Simulation summary

| Formula | Space group | System | observed | Method | Remark | Result |
|---|---|---|---|---|---|---|
| ThPd2H2 | No. 191 | - | - | r2SCAN+SOC | - | electronic DOS in a window of about ±0.2 eV centered on the Fermi energy 0.418 states/eV per atom |
| Ti3CuAl2(001) slab | No. 10 | 13.6 Å thick layer | - | DFT (LDA) | doubtful | E_vac − E_F 4.62 eV |
| C54 TiSi2(001) slab | - | 8.5 Å thick layer | TiSi2 (Fddd): work function = 4 eV (approximate mid-value of reported values) | DFT (PBEsol) | - | E_vac − E_F 3.77 eV |
| α-Li3N | - | neutral lithium vacancy (6-fold site), 32-atom simulation cell | - | DFT (PBEsol) | - | largest single-site spin moment (m_max) 0.290 μ_B |